Simulation summary

Task: estimate the DFT (PBEsol) result for Zn4HgCdS4Se2 (space group Cm, no. 8).
Answer: bulk modulus 68 GPa